Calculated properties

| Formula | Symmetry | System | Functional | Remark | Result |
|---|---|---|---|---|---|
| the reaction Rh(CH2CHCH2)* → Rh* + CH2CHCH2* on Rh(111) precovered with 11.9 O per nm² | - | 1.01 nm² cell | optB88-vdW//rev-vdW-DF2 | this method puts whole depositions too far uphill; the layer rearranges into a higher form than its reference, and a lower one may exist | reaction energy relative to isolated adsorbed species, without coadsorbate interactions 0.75 eV |
| α-quartz SiO2(10-10) with 7.6 vicinal silanols per nm² | - | etch step (*O)3Si(OH) + HF(g) + NH3(g) → (*O)2SiF(OH) + *OH + NH3(g) (HF breaking the Si-O back bond, with NH3 as the proton's relay), computational cell spanning 1.31 nm² in the surface plane | rev-vdW-DF2//r2SCAN+rVV10 | r2SCAN+rVV10 missed its lab check on barriers; a better way to the gas may need less | overall Ea (max. rise from any state to a later one, incl. desorption) 1.88 eV |
| gaseous Cr(CO)2⁻ | - | quartet, anion of: dicarbonylchromium | ωB97X-D3(BJ) | a ground state's spin is unsure | zero-point vibrational energy 0.367 eV; lowest harmonic frequency 59 1/cm; harmonic wavenumber of the highest-frequency mode 1873 1/cm |
| reaction Sc(CH3NC(CH3)NCH2)* → Sc* + CH3NC(CH3)NCH2* on Al/Sc-terminated Al3Sc(111) precovered with 12.1 N per nm² | - | 1.16 nm² of surface per periodic cell | RPBE//rev-vdW-DF2 | the layer has a lower arrangement that the search missed; the surface itself rearranges; counts from the reactant's rearranged layer; the top may be too high, as its layer is in a higher form than the reactant's; may include a further rebuilding of the surface; only an estimate, as no saddle converged; it binds differently on the clean surface; the clean surface's value is doubtful | transition-state destabilization relative to the clean surface, both energies referenced to the gas (positive = less stable) -2.35 eV |
| tetragonal TiSrO₃ | I4/mcm, tetragonal | Al(Ti), charge 0, spin 1/2, about C1 symmetry, nucleus: Sr with 12 O at 2.65 to 2.86 Å, 2.79 Å from the atom with the most spin, mean of 2 alike | hybrid DFT (HSE06) | this charge is never the stable one; some of the distortion may be the host's own; the isotropic part lacks core polarization | principal HFCC A(⁸⁷Sr), smallest in magnitude 2.59 MHz; ⁸⁷Sr principal hyperfine coupling constant of intermediate magnitude 3.42 MHz; principal HFCC A(⁸⁷Sr), greatest in magnitude 3.54 MHz |
| elementary step MoCl* → Mo* + Cl* on Mo(321) in the presence of 16.2 preadsorbed Si* per nm² | - | 1.11 nm² of surface per periodic cell | harmonic transition-state theory on r2SCAN+rVV10//rev-vdW-DF2 | the same calculation in rev-vdW-DF2 missed its lab check on clean surfaces' barriers; the surface itself rearranges; the layer rearranges into a higher form than its reference, and a lower one may exist | log10 of the site-normalized backward rate constant in s⁻¹ at unit coverages, 300 °C 9.7 |
| amorphous mixed oxide of indium, gallium and zinc in the atomic proportions 1:4:1 | - | In atom (neighbours O at 2.10, 2.13, 2.13, 2.16 and 2.27 Å; nearest metal Ga at 3.26 Å; 5.17 Å from the defect) at an O vacancy (charge +1; the missing O was bonded to 1 Ga and 2 Zn; nearest metals Zn at 1.6 Å, Ga at 2.0 Å, Zn at 2.2 Å, Ga at 3.2 Å and In at 3.6 Å) | DFT (r2SCAN) | not checked against measurements; a learned potential made the glass; this method's Ga and In couplings were 30 to 70% too small in two measured radicals; the isotropic part lacks core polarization; this form is never the stable one in HSE06 | A_iso(¹¹⁵In) 73.4 MHz; principal ¹¹⁵In hyperfine coupling constant of least magnitude 70.3 MHz; principal ¹¹⁵In hyperfine coupling constant of intermediate magnitude 70.7 MHz; ¹¹⁵In HFCC (largest-magnitude principal component) 79.3 MHz |
| hydrogen interstitial (H_i) in a-In-Ga-Zn-O with In:Ga:Zn = 1:3:6 | - | - | DFT (r2SCAN) | a learned potential made the glass; not checked against measurements; leaves out levels buried in the valence band; some of its traps are shallow in r2SCAN, and may ionise in a larger cell | standard deviation over sites of the filled Kohn-Sham defect level (charge -1, as a hydroxyl beside two trapped electrons) 0.34 eV |
| ferroelectric orthorhombic HfO₂ | - | Hᵢ, charge 0, spin 1/2, about C1 symmetry, nucleus: O with 4 Hf at 2.11 to 2.27 Å, 2.62 Å from the atom with the most spin | DD-PBE0 on HSE06 geometries | this charge is never the stable one; the electron may be partly the host's own; the sign means little, as η is near 1 | quadrupolar coupling constant χ of oxygen-17 -1.17 MHz |
| gaseous Re(OH)4⁺ | - | singlet, cation of: tetrahydroxorhenium | r2SCAN-D4//ωB97X-D3(BJ) | - | electronic energy of the triplet state with respect to the singlet state 0.33 eV |
| otherwise H-passivated Si(110) surface | - | reaction SiHCl3(g) → SiCl3* + H* (dissociative adsorption) at two top atoms that surface each other across a trough (bare Si and bare Si), cell cross-section 1.25 nm² parallel to the surface | HSE06-D3(BJ)//r2SCAN+rVV10 | not checked against measurements | adsorption energy of the reactant before it reacts (negative values mean binding) -0.51 eV; product energy referenced to the separated reactants -2.54 eV |
| amorphous mixed oxide of indium, gallium and zinc in the atomic proportions 5:1:6 | - | Zn atom (neighbours O at 1.94, 1.95, 1.97 and 2.00 Å; nearest metal Zn at 2.85 Å; 3.74 Å from the defect) at interstitial H (charge +1; as a hydroxyl; nearest metals Zn at 2.5 Å, Zn at 2.6 Å, In at 2.7 Å, In at 3.0 Å and Zn at 3.3 Å) | r2SCAN ΔSCF | not checked against measurements; a learned potential made the glass; without the cell's charged background, about 0.2 eV higher per unit of positive charge | Zn 2p BE shift vs. mean Zn BE of the defect-free film -0.54 eV |
| amorphous indium gallium oxide with an atomic In:Ga ratio of 3:1 | - | hydroxyl's O at an O vacancy holding two H (charge +2) | r2SCAN ΔSCF | a learned potential made the glass; without the cell's charged background, about 0.2 eV higher per unit of positive charge; some sites include a lasting rearrangement of the glass | O 1s BE shift vs. the defect-free film's O mean (average of 4 sites) 1.73 eV; lowest O 1s core-level shift among 4 sites, relative to the mean O 1s binding energy of the defect-free film 1.34 eV; O 1s core-level binding energy shift relative to the O average in the defect-free film (maximum over 4 sites) 2.41 eV |
| the aqueous cleavage of the Ge-N bond of Ge(OH)3-NHGe(OH)3 (a cluster model of the oxidised surface of a nitride of Ge) by HF2⁻ | - | 3 further explicit waters, etchant at 1 mol/L, associative path | LC-ωPBE-D3(BJ)/SMD//B3LYP-D4 | this method missed its lab check | Gibbs energy change ΔG for forming the prereaction complex from the separated reactants at 25 °C 23.1 kJ/mol; relative Gibbs energy of intermediate 1 (adduct, 25 °C, separated reactants = 0) 7.4 kJ/mol; G_rel of the 2nd TS (H transfer, 25 °C, reference: reactants at infinite separation) 28.1 kJ/mol; relative free energy at 25 °C of the adduct formed as the second intermediate, with the sum of the isolated reactants set to zero -12.4 kJ/mol; ΔG(TS3, Ge–N cleavage) vs. separated reactants at 25 °C 18.3 kJ/mol; G_rel of the product complex (25 °C, reference: infinitely separated reactants) -4.5 kJ/mol |
| amorphous-phase InGaZnO₄ | - | O atom (neighbours Zn at 1.88 Å (which has 3 O), Zn at 1.98 Å (4 O), Zn at 2.05 Å (4 O), Zn at 2.12 Å (4 O); 2.34 Å from the defect) at an O vacancy (charge +2; the missing O was bonded to 2 In and 2 Zn; nearest metals Zn at 2.2 Å, In at 2.3 Å, In at 2.4 Å, Zn at 2.5 Å and Zn at 3.4 Å), broadening of 1 eV, energy axis shifted so the ZnO peak matches experiment | r2SCAN with half a core hole | such values missed their lab check; a learned potential made the glass | O K-edge XANES onset energy at σ = 0.25 Mb 531.42 eV; O K-edge XAS centroid (528–548 eV) 538.57 eV; photon energy of the 1st of 3 absorption maxima at the oxygen K edge 534.5 eV; E_peak (O K-edge XAS, 2nd of 3 peaks) 536.9 eV; energy position of peak 3 of 3 in the O K-edge absorption spectrum 542.2 eV |
| reaction Pt(acac)2(g) + SiH3CH3(g) → PtSi(s) + 2 CH3C(O)CHCCH2(g) + HCHO(g) + 2 H2(g) + H2O(g) | - | acac: acetylacetonate | ωB97M(2) with measured sublimation enthalpies and rev-vdW-DF2's formation energy of the solid | the same calculation in ωB97M-V missed its lab check | ΔHr at 298 K 2.52 eV |
| bare Ru(0001) | - | tricarbonyl(trimethylenemethane)ruthenium adsorbed on a full inhibitor layer of pyridine (bound by pyridine → pyridine*; 2.5 per nm²), less one molecule per cell,, 1.57 nm² cell | transition-state theory on rev-vdW-DF2//r2SCAN+rVV10 | not checked against measurements; with estimated vibrations | Arrhenius activation energy Ea,des for desorption of the intact molecule, T = 250 °C 2.53 eV; lg(k_des/s⁻¹), molecular desorption, T = 150 °C -12.0; lg(k_des/s⁻¹), molecular desorption, T = 250 °C -6.2; lg(k_des/s⁻¹), molecular desorption, T = 350 °C -2.3 |
| zinc- and hafnium-codoped wurtzite Al₀.₇₅Sc₀.₂₅N, with 8.33% and 8.33% of cation sites occupied, respectively | - | fully relaxed, single Al₂₈Sc₁₂Hf₄Zn₄N₄₈ SQS, single domain | DFT (PBEsol) | not checked against measurements | elastic stiffness C11 284 GPa; elastic stiffness C12 145 GPa; elastic stiffness C13 132 GPa; elastic stiffness C33 183 GPa; elastic stiffness C44 89 GPa |
| CdPt₂Ca₂ | Immm, orthorhombic | r2SCAN-relaxed structure, a < b < c | LAK | - | specific Sharvin conductance, (111) plane 0.552 ×10¹⁵ S/m² |
| ZrO₂:(Gd,Ta) in the polar Pca2₁ phase, on 12.5% and 12.5% of cation sites respectively | - | zero stress, single Zr₂₄Gd₄Ta₄O₆₄ SQS, homogeneous polarization switching via Pbcm, O ions crossing the cation planes | r2SCAN+rVV10 | this method missed its lab check; real films switch at far lower fields | intrinsic Ec from the steepest slope of the path (forward) 13.2 MV/cm; homogeneous-switching coercive field from the path's steepest slope, backward 14.0 MV/cm |
| clean (111) surface of copper | - | reaction [C4H9O3P]H* + Hf(MeCp)2Me(OMe) → [C4H9O3P]Hf(MeCp)2(OMe)* + CH4 (Hf(MeCp)2Me(OMe) = methoxo(methyl)bis(methylcyclopentadienyl)hafnium) at a full inhibitor layer of butylphosphonic acid (bound by BuPO3H2 → PC4H10O3* + ½ H2; 5.4 per nm²), cell footprint 1.48 nm², gas pressure set to 10 Pa | transition-state theory on rev-vdW-DF2//r2SCAN+rVV10 | not checked against measurements; from a constrained structure, not a true saddle; the final products' energy is unknown; with estimated vibrations | base-10 logarithm of the per-site net rate in s⁻¹ at 150 °C, assuming no competing reactions -57.3; base-10 logarithm of the per-site net rate in s⁻¹ at 250 °C, assuming no competing reactions -46.8; base-10 logarithm of the per-site net rate in s⁻¹ at 350 °C, assuming no competing reactions -39.6 |
| bare α-Al2O3(0001) | - | surface Al atom (bonded to 3 O, and to Cl of the adsorbate; 0.4 Å above the adsorbate-free surface's top heavy atom; one of 3 alike) beside intact adsorbed ZrCl4, coverage 0.73 per nm² | HSE06 ΔSCF on r2SCAN+rVV10 geometries | its lab check passed, but had no case like this | XPS chemical shift of Al 2p3/2 from the substrate component 0.47 eV |
| gaseous RuCl4⁻ | - | quartet, anion of: ruthenium tetrachloride | ωB97X-D3(BJ) | - | zero-point vibrational energy 0.124 eV; harmonic wavenumber of the highest-frequency mode 367 1/cm |
| gaseous Si(OMe)(OEt) | - | name: ethoxo(methoxo)silicon | binary-encounter-Bethe (BEB) theory on Hartree-Fock orbitals with an ωB97M-V threshold | not checked against measurements | electron-impact ionisation rate coefficient for Maxwellian electrons at kT = 2 eV 3.3e-16 m³/s; electron-impact ionisation rate coefficient for Maxwellian electrons at kT = 3 eV 2.5e-15 m³/s; electron-impact ionisation rate coefficient for Maxwellian electrons at kT = 5 eV 1.6e-14 m³/s; electron-impact ionisation rate coefficient for Maxwellian electrons at kT = 10 eV 8.8e-14 m³/s |